Simulation summary

| Crystal | Space group | System | Method | Result |
|---|---|---|---|---|
| ZrTiMo₄N₆ | P3̄m1, no. 164 | +1.5% isotropic strain within the (0001) plane | DFT-PBEsol | lattice constant a 2.907 Å; cell length c 16.87 Å; density ρ 8.163 g/cc; mean NN distance 2.169 Å; minimum distance from Ti to its nearest neighbors 2.136 Å; d_max from Ti to its first coordination shell 2.136 Å |
| ordered PbGe₂.₅Si₂.₅ | P3m1, no. 156 | +0.8% isotropic strain within the (0001) plane | DFT (r2SCAN) | average DOS within approximately ±0.4 eV of the Fermi level 0.076 states/eV per atom; strain energy 1.349 meV atom⁻¹; average in-plane stress (tensile positive) 1.168 GPa |